{"formula": "4H-SiC", "sg": "P63mc", "case": "As on Si's site next to interstitial H, on the hexagonal site of Si, net spin 0 μB at charge +2 and 1 μB at charge +1, in a metastable form at charge +1", "xc": "HISS + one-dimensional multiphonon theory with HSE06 coupling", "remark": "one charge is never the lowest (negative U); the pair isn't bound at some charges; one vibration describes it poorly; such values missed their lab check badly, and real capture can be far faster", "direct MPE hole capture cross section at 300 K (initial charge +1) [cm²]": 2.6e-18}
{"formula": "monoclinic HfO2", "case": "lanthanum–copper defect pair (La_{Hf}–Cu_{i}), net magnetization 1 μB (q = +1), 0 μB (q = 0)", "xc": "DD-r2SCAN + one-dimensional multiphonon theory with HSE06 coupling", "remark": "one vibration describes it poorly; other routes probably dominate; such values missed their lab check badly, and real capture can be far faster", "σn (direct multiphonon, 300 K, q = +1) [cm²]": 2.7e-24}